Computed values

1. YSnGeSi6O (R-3m), temperature: 300: Boltzmann equation in PET-MAD, on a structure that the potential relaxed and DFT didn't directionally averaged lattice contribution to the thermal conductivity at 300 K (MLFF + BTE) 18.41 W/m-K, lattice thermal conductivity along the most conductive direction at 300 K from the Boltzmann transport equation with a machine-learned potential 24.94 W/m-K, min. principal κ_L (300 K, BTE, MLIP) 5.36 W/m-K, ratio of maximum to minimum directional lattice thermal conductivity at 300 K from the Boltzmann transport equation with a machine learning interatomic potential 4.65, average isotopically pure lattice thermal conductivity at 300 K (BTE, machine-learning potential) 19.79 W/m-K, avg. phonon linewidth/frequency (300 K, BTE, ML potential) 0.76 %
2. Fe2O4Sr (P21), temperature: 300: Boltzmann equation in PET-OMat, on a structure that the potential relaxed and DFT didn't directionally averaged lattice contribution to the thermal conductivity at 300 K (MLFF + BTE) 1.34 W/m-K, lattice thermal conductivity along the most conductive direction at 300 K from the Boltzmann transport equation with a machine-learned potential 1.54 W/m-K, min. principal κ_L (300 K, BTE, MLIP) 1.14 W/m-K, ratio of maximum to minimum directional lattice thermal conductivity at 300 K from the Boltzmann transport equation with a machine learning interatomic potential 1.36, average isotopically pure lattice thermal conductivity at 300 K (BTE, machine-learning potential) 1.34 W/m-K, avg. phonon linewidth/frequency (300 K, BTE, ML potential) 4.28 %
3. CaSnB2O6 (R-3), temperature: 300: Boltzmann equation in PET-MAD, on a structure that the potential relaxed and DFT didn't directionally averaged lattice contribution to the thermal conductivity at 300 K (MLFF + BTE) 10.88 W/m-K, lattice thermal conductivity along the most conductive direction at 300 K from the Boltzmann transport equation with a machine-learned potential 12.40 W/m-K, min. principal κ_L (300 K, BTE, MLIP) 7.84 W/m-K, ratio of maximum to minimum directional lattice thermal conductivity at 300 K from the Boltzmann transport equation with a machine learning interatomic potential 1.58, average isotopically pure lattice thermal conductivity at 300 K (BTE, machine-learning potential) 11.18 W/m-K, avg. phonon linewidth/frequency (300 K, BTE, ML potential) 1.30 %
4. InNbRu2 (Fm-3m), temperature: 300: Boltzmann equation in PET-MAD, on a structure that the potential relaxed and DFT didn't (remark: without scattering by electrons) directionally averaged lattice contribution to the thermal conductivity at 300 K (MLFF + BTE) 18.58 W/m-K, lattice thermal conductivity along the most conductive direction at 300 K from the Boltzmann transport equation with a machine-learned potential 18.58 W/m-K, min. principal κ_L (300 K, BTE, MLIP) 18.58 W/m-K, ratio of maximum to minimum directional lattice thermal conductivity at 300 K from the Boltzmann transport equation with a machine learning interatomic potential 1.00, average isotopically pure lattice thermal conductivity at 300 K (BTE, machine-learning potential) 20.87 W/m-K, a-axis lattice thermal conductivity at 300 K (BTE, machine-learned potential) 18.58 W/m-K
5. BiI3PbTe (P21/m), temperature: 300: Boltzmann equation in PET-MAD, on a structure that the potential relaxed and DFT didn't directionally averaged lattice contribution to the thermal conductivity at 300 K (MLFF + BTE) 0.77 W/m-K, lattice thermal conductivity along the most conductive direction at 300 K from the Boltzmann transport equation with a machine-learned potential 1.41 W/m-K, min. principal κ_L (300 K, BTE, MLIP) 0.19 W/m-K, ratio of maximum to minimum directional lattice thermal conductivity at 300 K from the Boltzmann transport equation with a machine learning interatomic potential 7.23, average isotopically pure lattice thermal conductivity at 300 K (BTE, machine-learning potential) 0.77 W/m-K, avg. phonon linewidth/frequency (300 K, BTE, ML potential) 3.30 %
6. RuTe2 (Pa-3), temperature: 300: Boltzmann equation in PET-MAD, on a structure that the potential relaxed and DFT didn't directionally averaged lattice contribution to the thermal conductivity at 300 K (MLFF + BTE) 13.65 W/m-K, lattice thermal conductivity along the most conductive direction at 300 K from the Boltzmann transport equation with a machine-learned potential 13.65 W/m-K, min. principal κ_L (300 K, BTE, MLIP) 13.65 W/m-K, ratio of maximum to minimum directional lattice thermal conductivity at 300 K from the Boltzmann transport equation with a machine learning interatomic potential 1.00, average isotopically pure lattice thermal conductivity at 300 K (BTE, machine-learning potential) 15.02 W/m-K, avg. phonon linewidth/frequency (300 K, BTE, ML potential) 0.31 %
7. PtSbY (F-43m), temperature: 300: Boltzmann equation in PET-MAD, on a structure that the potential relaxed and DFT didn't directionally averaged lattice contribution to the thermal conductivity at 300 K (MLFF + BTE) 3.66 W/m-K, lattice thermal conductivity along the most conductive direction at 300 K from the Boltzmann transport equation with a machine-learned potential 3.66 W/m-K, min. principal κ_L (300 K, BTE, MLIP) 3.66 W/m-K, ratio of maximum to minimum directional lattice thermal conductivity at 300 K from the Boltzmann transport equation with a machine learning interatomic potential 1.00, average isotopically pure lattice thermal conductivity at 300 K (BTE, machine-learning potential) 3.67 W/m-K, avg. phonon linewidth/frequency (300 K, BTE, ML potential) 1.75 %
8. N4S3Th4 (Amm2), temperature: 300: Boltzmann equation in PET-MAD, on a structure that the potential relaxed and DFT didn't directionally averaged lattice contribution to the thermal conductivity at 300 K (MLFF + BTE) 7.21 W/m-K, lattice thermal conductivity along the most conductive direction at 300 K from the Boltzmann transport equation with a machine-learned potential 10.44 W/m-K, min. principal κ_L (300 K, BTE, MLIP) 3.00 W/m-K, ratio of maximum to minimum directional lattice thermal conductivity at 300 K from the Boltzmann transport equation with a machine learning interatomic potential 3.49, average isotopically pure lattice thermal conductivity at 300 K (BTE, machine-learning potential) 7.23 W/m-K, avg. phonon linewidth/frequency (300 K, BTE, ML potential) 1.21 %